First-principles data

Calculations on bromine on the selenium site in Zr$_{2}$As$_{3}$Se (No. 99) (substitution level 1/4) with GGA-PBE (remark: doubtful: it includes the strain energy of another functional's geometry) yield a substitution energy E$_{sub}$ of 0.94 eV.
Calculations on Zr substituting for Ta in C15 TaCo2 (Fd-3m) (1 in 8) with rSCAN (remark: doubtful: it includes the strain energy of another functional's geometry) yield a substitution energy E$_{sub}$ of -0.10 eV.
With SCAN, we obtain for strontium on the sodium site (11-fold site) in hexagonal Na$_{3}$Sb (No. 194) (substitution level 1/18) (remark: doubtful: it includes the strain energy of another functional's geometry) a substitution energy E$_{sub}$ of 0.23 eV.
With SevenNet-l3i5 (machine-learned potential), we obtain for nitrogen on the oxygen site (site 1 of 2) in Ti$_{3}$O (No. 163) (substitution level 1/12) a substitution energy E$_{sub}$ of 2.20 eV.